First-principles data

Calculations on FeNi₄Zn₃ (P4/mmm) with r2SCAN meta-GGA yield a K0 of 173 GPa. Calculations on Hg₂SiSe₂S₂ (C2) with HSE06 hybrid DFT yield a theoretical minimum vertical gap between the valence and conduction bands of 1.90 eV and a theoretical Eg^SOC of 1.75 eV. Calculations on Ba₄Ti₁₁O₂₆ (P1) with r2SCAN+U yield a K0 of 128 GPa. Calculations on Ti6PtSb (Pm-3) with derived from VASP (r2SCAN) and from the RPA on formation and cohesion (on r2SCAN's orbitals) yield a ΔEf(RPA) − ΔEf(DFT) of 0.043 eV per atom. With r2SCAN meta-GGA, we obtain for BaZn (Pm-3m) an E_f of -0.16 eV per atom. With r2SCAN+rVV10, we obtain for a (11-24) slab of SrAuP (P6₃/mmc) a surface energy of 0.92 J/m^2. Calculations on BaSr₂O₃ (P-3m1) with diffusion Monte Carlo on cohesion (with LDA's fixed nodes) yield a DMC cohesive energy of 5.14 eV per atom. With r2SCAN meta-GGA, we obtain for ordered TiIn₀.₈Al₀.₂ (P4/mmm) an E_f of -0.29 eV per atom.